W4SeS7 (space group Cm, No. 8), biaxially strained by -1% in the (100) plane; GFN1-xTB (tight binding) (remark: doubtful: it relaxed to a cell whose proportions differ from the given one's by over 8%); average volume per atom 17 Å³ per atom
InS (space group Fm-3m); LDA (VWN); DOS within ~0.2 eV of EF 0.494 states/eV per atom; mean Fermi speed 7.819 10⁵ m/s